Simulation summary

At the PBEsol level, a (10-10) slab of rhenium nitride Re2N (P6_3/mmc, no. 194) (9.8 Å slab) shows a nearest-neighbor distance averaged over all atoms of 2.126 Å, a slab thickness between the outermost nuclei of 7.996 Å and a shortest interatomic distance d_min of 2.098 Å.
At the PBEsol level, the ordered Sc0.5In0.5N (110) surface (P4/mmm, no. 123) (9.1 Å slab) shows a nearest-neighbor distance averaged over all atoms of 2.213 Å, a slab thickness between the outermost nuclei of 6.932 Å and a shortest interatomic distance d_min of 2.143 Å.
According to PBEsol, a (11-20) slab of vanadium molybdenum nitride VMoN2 (P-6m2, no. 187) (8.5 Å slab) has a nearest-neighbor distance averaged over all atoms of 2.002 Å, a slab thickness between the outermost nuclei of 7.086 Å and a shortest interatomic distance d_min of 1.893 Å.
At the PBEsol level, a 2D slab of ordered GaSe0.625S0.375 shows a nearest-neighbor distance averaged over all atoms of 2.394 Å, a thickness between the outermost atoms of 4.880 Å, an a of 7.378 Å, a b-axis length of 12.77 Å, a mean bond length at the S site for 3-fold coordination of 2.361 Å and a mean bond length at the Se site for 3-fold coordination of 2.460 Å.